Simulation summary

Task: estimate the MACE-MPA-0 (machine-learned potential) result for a Sb(Cu) center in SrCu3O4 in Pm-3n (site fraction 1/12).
Answer: substitution energy E_sub -0.8 eV

Task: estimate the WC result for a V(Br)[0] center (site 2 of 2) in KNaSr2Br6 in R3 (30-atom host supercell).
Answer: net spin magnetisation per cell 1 μB and largest local spin magnetic moment μ_spin 0.032 μB

Q: What does PBEsol give for the (010) face of Y3Zn2Si4 in C2/m (8.1 Å thick film)?
A: The surface energy γ is 1.4 J m-2.

Q: What does SevenNet-l3i5 (machine-learned potential) give for the (110) face of L10 CoNi (8.6 Å thick film)?
A: The surface energy γ is 2.6 J m-2.

Q: What does r2SCAN give for Sn substituting for Al in Hf2PdAl3 in P63/mmc (1 in 18)?
A: The density of states within about 0.4 eV of the Fermi energy is 0.722 states/eV per atom.

Task: estimate the PBEsol result for an As(Sn) center in Pd2CuSn in P4/mmm (site fraction 1/8).
Answer: substitution energy E_sub 1.0 eV

Q: What does LDA give for a V(S)[0] center (site 5 of 5) in Zr2Sn2S7Se in Pm (supercell size: 24 atoms, reference: pure elements) (remark: doubtful: it includes the strain energy of another functional's geometry)?
A: The E_f is 1.2 eV.

Q: What does PBEsol give for VMn2Al5 in I4/mmm?
A: The elastic tensor component C13 is 91.12 GPa, the elastic tensor component C33 is 209.3 GPa, the elastic tensor component C44 is 112.0 GPa, the largest local spin magnetic moment μ_spin is 2.139 μB, the Voigt-Reuss-Hill Poisson ratio ν_VRH is 0.226 and the longitudinal wave velocity of the polycrystalline aggregate is 7.575 km s⁻¹.

Task: estimate the HSE06 result for the (100) face of Mn2FeCo in I-4m2 (3.5 Å thick film).
Answer: computed band gap 0.0 eV

Q: What does r2SCAN give for a V(F)[0] center in CuF3 in Im-3 (32-atom host supercell)?
A: The density of states within about 0.4 eV of the Fermi energy is 0.392 states/eV per atom.

Task: estimate the mBEEF result for the (11-20) face of ordered Mg0.5Zn0.5S in P3m1 (9.7 Å thick film) (remark: doubtful: it includes the strain energy of another functional's geometry).
Answer: surface energy γ 0.5 J m-2

Task: estimate the optPBE-vdW result for MnAlSi in I4mm.
Answer: lowest optical phonon frequency at Γ (imaginary shown as negative) 284.2 cm-1

Task: estimate the LDA result for the (010) face of RbAgHgSe2 in C2/m (4.4 Å thick film).
Answer: EA 2.9 eV

Q: What does r2SCAN give for TaV5Cr2 in I4/mmm?
A: The volume is 13 Å^3/atom.

Task: estimate the r²SCAN+SOC result for a neutral Zn vacancy in PtCu6Zn in P4/mmm (32-atom cell, from the pure elements).
Answer: E_f 1.6 eV

Q: What does optPBE-vdW give for ordered ZrIn0.5Al0.5 in I4/mmm?
A: The density of states within about 0.2 eV of the Fermi energy is 0.705 states/eV per atom and the mean Fermi velocity ⟨vF⟩ is 4.341 10⁵ m/s.

Task: estimate the LDA result for Ti10Ga6N in P-31m.
Answer: density of states within about 0.4 eV of the Fermi energy 0.929 states/eV per atom

Q: What does HSE06 give for the (001) surface of TiBi4 in C2/c (9.0 Å film)?
A: The density of states within about 0.2 eV of the Fermi energy is 0.483 states/eV per atom.

Task: estimate the BEEF-vdW result for Ti7Co6 in R-3m.
Answer: density of states within about 0.4 eV of the Fermi energy 1.133 states/eV per atom

Q: What does PBEsol+SOC give for an O(F) center (next to 1 Na and 2 Y) in NaLiY2F8 in Cmcm (site fraction 1/16)?
A: The net spin magnetisation per cell is 1 μB, the largest local spin magnetic moment μ_spin is 0.670 μB and the largest absolute orbital contribution to an atom's magnetic moment is 0.000 μB.

Task: estimate the r²SCAN+D3(BJ) result for W4S4Te3Se in Cm.
Answer: ΔEf -0.5 eV/atom

Task: estimate the PBEsol result for a Ge(Ga) center in SrGa2B2O7 in R32 (12.5% Ge doping).
Answer: net spin magnetisation per cell 1 μB and largest local spin magnetic moment μ_spin 0.148 μB

Q: What does r2SCAN give for LaNiAl4Ge2 in R-3m?
A: The density of states within about 0.2 eV of the Fermi energy is 0.197 states/eV per atom.

Task: estimate the HSE06+D3(BJ) result for VSn4S5Se5 in P3m1.
Answer: density of states within about 0.4 eV of the Fermi energy 0.184 states/eV per atom, spin polarisation in the vicinity of the Fermi level 39.21 % and largest local spin magnetic moment μ_spin 1.857 μB